First-principles data

electron-impact ion-pair formation from gas-phase RuI(CO)₄ producing RuI(CO)₃⁻ and CO⁺ was studied in B2GP-PLYP-D3(BJ)//ωB97X-D3(BJ) (remark: not checked against measurements), where its thermochemical reaction threshold ΔE(0 K) equals 12.05 eV.
the gas-phase dissociative electron attachment e⁻ + SeH(OMe) → Se(OMe) + H⁻ was studied in r2SCAN-D4//ωB97X-D3(BJ) (remark: not checked against measurements), where its thermochemical reaction threshold ΔE(0 K) equals 2.21 eV.
Within r2SCAN-D4//ωB97X-D3(BJ), the appearance of F⁺ from gaseous NbF₃Cl₂ under electron impact (co-products: NbF₂Cl₂ + 2 e⁻) (remark: not checked against measurements) is found to have a thermochemical reaction threshold ΔE(0 K) of 22.65 eV.
O-atom loss on electron ionization of gaseous TaO(NH₂) (products: Ta(NH₂)⁺ + O + 2 e⁻) was studied in CCSD(T)//ωB97X-D3(BJ) (remark: not checked against measurements; a large triples correction; a ground state's spin is unsure), where its thermochemical reaction threshold ΔE(0 K) equals 15.13 eV.
Within r2SCAN-D4//ωB97X-D3(BJ), the gas-phase dissociative ionization e⁻ + In(EtCp)Me2 → In(EtCp)Me + CH3⁺ + 2 e⁻ (remark: not checked against measurements) is found to have a thermochemical reaction threshold ΔE(0 K) of 12.39 eV.
Within r2SCAN-D4//ωB97X-D3(BJ), I-atom loss on electron ionization of gaseous FeI(CO)₄ (products: Fe(CO)₄⁺ + I + 2 e⁻) (remark: not checked against measurements; a ground state's spin is unsure) is found to have a thermochemical reaction threshold ΔE(0 K) of 9.93 eV.
the gas-phase ion-pair formation e⁻ + Sn(OH)2 → Sn(OH)⁺ + OH⁻ + e⁻ was studied in B2GP-PLYP-D3(BJ)//ωB97X-D3(BJ) (remark: not checked against measurements), where its thermochemical reaction threshold ΔE(0 K) equals 9.02 eV.
the appearance of H⁺ from gaseous NH₂OH under electron impact (co-products: HONH + 2 e⁻) (parent molecule: hydroxylamine) was studied in PBE0-D3(BJ)//ωB97X-D3(BJ), where its thermochemical reaction threshold ΔE(0 K) equals 17.04 eV.